Simulation summary

Crystal; Case; Method; Remark; Core-level Ir 4f7/2 binding energy (from the Fermi level, calibrated to one measured line) [eV]; Core-level Ir 4f7/2 binding-energy shift (relative to the substrate's own line) [eV]
O-covered Ir(111) (0.25 ML, fcc sites, 2×2); "surface Ir atom (bonded to 9 Ir, and to Cl of the adsorbate; 1.2 Å below the adsorbate-free surface's top heavy atom; one of 2 alike) beside reacted SiH2Cl2 (split into ClHSi (on Ir and O), OH (with O from the slab, with no bond to the surface) and Cl (on Ir)), surface coverage 0.98 nm⁻²"; RPBE ΔSCF on r2SCAN+rVV10 geometries; "its lab check passed, but had no case like this; other products may be lower"; 60.48; -0.32